DFT results

[DFT-r2SCAN] Cu(NO3)2 (space group P21/c): maximum magnetic moment on an individual atom = 0.64 μB, saturation magnetic polarisation J_s = 0.00 T, magnetic energy difference ΔE = E_other − E_FM (lowest-energy other order) = -34 meV per magnetic atom
[DFT-HSE06] Ba3 O7 Tc2 (space group I4/mmm, tetragonal): maximum magnetic moment on an individual atom = 1.63 μB, saturation magnetic polarisation J_s = 0.00 T
[DFT-r2SCAN] Mo3 Se4 (space group P6_3/m, hexagonal) (remark: the magnetic order is undecided): maximum magnetic moment on an individual atom = 0.36 μB, saturation magnetic polarisation J_s = 0.11 T, spin polarization ratio at the Fermi energy (absolute value) = 23 %, magnetic energy difference ΔE = E_other − E_FM (lowest-energy other order) = 1 meV per magnetic atom
[r2SCAN+rVV10] I1 Se1 Ti1 (space group P3m1, trigonal) (remark: the magnetic order is undecided): maximum magnetic moment on an individual atom = 0.81 μB, saturation magnetic polarisation J_s = 0.15 T, spin polarization ratio at the Fermi energy (absolute value) = 100 %, magnetic energy difference ΔE = E_other − E_FM (lowest-energy other order) = 4 meV per magnetic atom